First-principles data

tetragonal (P42/nmc) ZrO2 with Ge on 6.25% of the cation sites, clamped to the polar phase's (111) plane at +3% biaxial strain, in its own lowest orientation, one quasi-random Zr30Ge2O64 cell; DFT-LDA (remark: the same calculation in r2SCAN+rVV10 missed its lab check; the tetragonal cell is distorted, and is tetragonal only on average); ⟨ε^S⟩, static relative permittivity 39.2; static permittivity normal to the film at fixed strain, with its fourfold axis at about 55° to the film's normal 35.3; lowest principal static κ at fixed strain 21.8; intermediate principal value of the clamped static dielectric tensor 36.7; maximum principal value of the clamped static dielectric tensor (constant strain) 59.1
sphalerite ZnTe, nitrogen interstitial; r2SCAN+rVV10 with HSE06 band edges (remark: a lower state may be missing; a charge may not be stable); lowest thermodynamically stable charge state -3 e
the aqueous equilibrium [Ru(H2O)6]³⁺ + Br⁻ ⇌ [RuBr(H2O)5]²⁺ + H2O; ωB97M-V/C-PCM//B3LYP-D4 with no outer waters (remark: the same calculation in ωB97M-V/SMD missed its lab check); log K for binding at 25 °C 15.1
RhCl⁻ + H dissociation channel of electron attachment to an isolated RhHCl molecule; r2SCAN-D4//ωB97X-D3(BJ) (remark: not checked against measurements); 0 K thermochemical limit for the reaction 1.03 eV
MoH(O)2I···AlH2I product complex formed by gas-phase ligand exchange between MoO2I2 and AlH3, singlet spin state; ωB97X-D3(BJ); Mo–I distance (bond broken in the reaction) 2.72 Å; Mo-I MBO (bond broken on reaction) 0.88; Al–H distance (bond broken in the reaction) 4.01 Å; Al-H MBO (bond broken on reaction) 0.00; Mo–H distance (bond formed in the reaction) 1.68 Å; Mo-H MBO (bond formed on reaction) 0.90
reaction HF + GeHF2(GeH3) → GeF3(GeH3) + H2 in aqueous solution, 1 molar in pure water, molecules treated as undissociated, explicit solvent omitted; DLPNO-CCSD(T)/CBS//B3LYP-D4 plus ωB97M-V/SMD solvation (remark: checked against only a few measurements; the continuum hydrates HF too weakly); ΔrG(25 °C) -41.8 kJ/mol
V_O near the a-HfO2/a-InGaZnO4 interface, 1.5 Å into the amorphous HfO2 from interface 2, total charge 0, reaction: the O vacancy + H2 → 2 H on its cations; r2SCAN+rVV10 + transition-state theory with a kT/h prefactor (remark: one path at one site in one model; the reactants have a lower arrangement; not checked against measurements); log10 kf (kf in s⁻¹, ZPE-corrected) at 125 °C 8.3; log10 kf (kf in s⁻¹, ZPE-corrected) at 400 °C 10.4
C dangling bond (backed by three Si, a C adatom over a second-layer C) near the interface of SiO2 on the polar faces of 4H-SiC, 0.4 Å into the amorphous SiO2 from interface 1, the Si face (0001) of 4H-SiC against SiO2; TASK (remark: one site in one model; the same calculation in HSE06 missed its lab check); spacing of the (q/q−1) and (q+1/q) charge transition levels, U_eff = ε(q/q−1) − ε(q+1/q), at q = 0 0.82 eV
transition state of the gas-phase reaction Al(CH3CH(CH3)O)(CH3)2 + Si(OCH3)(OSiH3)3 → Al(OSi(OSiH3)3)(CH3)2 + CH3CH(CH3)OCH3, singlet path; second reactant: a molecular model of a methoxy group; surface modeled: silica; ωB97X-D3(BJ); d(Al–O) of the breaking bond 1.82 Å; Mayer bond order of the breaking Al–O bond 0.65; d(C–O) of the breaking bond 2.10 Å; Mayer bond order of the breaking C–O bond 0.30; Al-O distance (forming bond) 1.82 Å; Mayer bond order (MBO) of the Al–O bond being formed 0.67
aqueous cleavage of the Si-O bond of SiF3-OSi(CH3)3 (a cluster model of a silylated oxide or low-k film) by acid hydrolysis with H3O⁺, 3 extra explicit H2O, [etchant] = 1 M, associative pathway; ωB97M-V/SMD//B3LYP-D4 (remark: this method missed its lab check; no saddle was found, so a constrained structure stands in for it); electronic energy ΔE of the first TS (formation of the silicon-oxygen bond) with the isolated reactants as zero -10.5 kJ/mol
the reaction Ni(tmeda)* → Ni(CH3N(CH2)CH2CH2N(CH3)CH3)* + H* on Ni/Si-terminated NiSi(111), tmeda: tetramethylethylenediamine; rev-vdW-DF2; d(C–H) at the transition state for the bond being cleaved 1.95 Å; absolute value of the transition-state imaginary frequency, frozen slab 234 cm-1; net Bader charge of the adsorbate at the transition state -0.21 e; zero-point energy correction to the forward activation energy -0.21 eV
Zn(C2H5)(1,1,1,5,5,5-hexafluoro-2,4-pentanedionate) on the Ru(0001) surface, hfac: hexafluoroacetylacetonate; optB88-vdW//rev-vdW-DF2 (remark: the same calculation in rev-vdW-DF2 missed its lab check on binding energies); harmonic Gibbs free energy of adsorption at 10 Pa and 200 °C -1.47 eV; harmonic Gibbs free energy of adsorption at 10 Pa and 300 °C -1.15 eV; harmonic Gibbs free energy of adsorption at 10 Pa and 400 °C -0.83 eV
NO/RhAl(110), Al/Rh-terminated surface, surface cell area 1.01 nm²; optB88-vdW//rev-vdW-DF2 (remark: not checked against measurements; lies above a mixture of thinner and denser layers in rev-vdW-DF2); ΔE_ads per adsorbate (mean, 8.9 nm^-2, negative = exothermic) -1.46 eV; ΔE_ads per adsorbate (mean, 9.9 nm^-2, negative = exothermic) -1.43 eV
Mo(110) (clean) vs. a-SiO2 (4.1 OH nm⁻²), initial uptake of Mo(CO)6 after the inhibitor butylamine (100 Pa; a layer with a one-molecule gap in each cell wherever it stays), under 10 Pa of precursor; transition-state theory on rev-vdW-DF2//r2SCAN+rVV10 (no better than guessing on published processes) (remark: this method missed its lab check on sticking probabilities; first steps on ideal surfaces, not a film's selectivity; one patch of a glass that a learned potential made; the slab has a lower form; this approach missed its lab check on selectivity); log10 uptake rate on Mo(110) minus log10 uptake rate on SiO2 at 150 °C -12.1
bare Ge(100), with buckled dimers (p(2×2)), reaction SiH3Me → SiH2Me* + H* (SiH3Me = methylsilane), 1.28 nm² cell; HSE06-D3(BJ)//r2SCAN+rVV10 (remark: not checked against measurements); ΔE_rxn (separated reactants → adsorbed products) -1.70 eV
the gas-phase dissociative ionization e⁻ + SiHClI2 → SiClI2 + H⁺ + 2 e⁻; CCSD(T)//ωB97X-D3(BJ) (remark: not checked against measurements); 0 K thermochemical limit for the reaction 17.26 eV
P63mc 4H-SiC with 1.56% substitution of Si by Sb (7.6×10²⁰ cm⁻³), periodic neutral impurity centers of 3m symmetry, hexagonal site with a first shell of 4 C, pristine r2SCAN lattice vectors, non-SOC calculation; HSE06 on r2SCAN geometries (remark: not checked against measurements; another form is close in energy, and other methods may prefer it); zone-folding-corrected Fermi velocity ratio vF(doped)/vF(undoped band) 1; unfolded spectral weight at the Fermi level 99 %; fraction of the band's weight on antimony at the Fermi surface 7.4 %; Fermi-surface band character from the original atom on the dopant site, before substitution 1.1 %
amorphous multicomponent oxide with In, Ga and Zn cations in a mole ratio of 2:2:1, O atom (bonded to 1 In, 2 Ga and 1 Zn; 3.44 Å from the defect) at interstitial H (charge +1; as a hydroxyl; nearest metals Zn at 2.4 Å, In at 2.4 Å, Zn at 2.6 Å, Ga at 2.7 Å and Zn at 2.9 Å); r²SCAN (remark: not checked against measurements; a learned potential made the glass; without the cell's charged background, about 0.2 eV higher per unit of positive charge; with the core hole its sign may differ); initial-state O 1s core-level binding energy shift relative to the O average in the defect-free film 0.11 eV; initial-state O 1s core-level binding energy shift relative to the same atom in the defect-free structure 0.10 eV
bare W(110), reaction MoO2Cl2 → MoO2Cl* + Cl* at a full inhibitor layer of butanal (bound by butanal → C4H7O* + ½ H2; 4.0 per nm²), 1.48 nm² cell, gas at 10 Pa; transition-state theory on r2SCAN+rVV10 (remark: not checked against measurements; with estimated vibrations); log10 of the frequency factor for reaction of the adsorbed molecule in s⁻¹ at 400 °C 13.2; lg(k/s⁻¹) for the reaction starting from the adsorbed state, 400 °C 5.6
surface step CH2C* + O* → CHC* + OH* on the (110) face of molybdenum; optB88-vdW//rev-vdW-DF2 (remark: the same calculation in rev-vdW-DF2 missed its lab check; only an estimate, as no saddle converged); activation energy Ea (reference: reactants adsorbed separately) 1.14 eV
amorphous SiO2 with one OH group to six Si (modelled as Si36O75H6), reaction Si-OH + H2 → Si-H + H2O of one molecule with one Si-OH bond, at one 1.6 Å bond picked for a low product, with the attacked Si bonded to 4 O, and the leaving O to 1 H and 1 Si at an angle of 118° to the bond; PBE0-D3(BJ) on r2SCAN+rVV10 geometries (remark: the same calculation in r2SCAN+rVV10 missed its lab check on reaction energies; the glass is a bond-switching model); reaction energy ΔE (from the isolated molecule and bare glass, byproduct released as gas, negative if favorable) 0.84 eV
silicon (100)-(2×1) surface with one OH group and one hydrogen atom per dimer and the groups lined up on one side of the row, band of the Si-O stretch of O bonded to Hf and Si (mixed with the Hf-O stretch of O bonded to Hf and Si; one mode per cell) at the reacting site after the step O-H* + Hf(NEtMe)4 → O-Hf(NEtMe)3* + HNEtMe, cell area 1.2 nm²; r2SCAN+rVV10 (remark: not checked against measurements; this method's intensities are noisy on Si and Ge, and weak ones by twofold or more; the product may have lower forms); IR band intensity per simulation cell (electric field along the surface normal) 200 km/mol
gaseous GeH2FCl, name: chlorofluorogermane; binary-encounter-Bethe (BEB) theory on Hartree-Fock orbitals with an ωB97M-V threshold (remark: not checked against measurements); electron energy at the ionization cross section maximum 78 eV
adsorbed WCl5 on a bare α-Al2O3 (0001) surface, coverage 0.73 × 10¹⁴ cm⁻², molecular state; r2SCAN+rVV10 (remark: not checked against measurements; at best metastable, as a reacted form is lower in r2SCAN+rVV10; a bond of the surface opens); ΔE_ads (negative means binding) -3.15 eV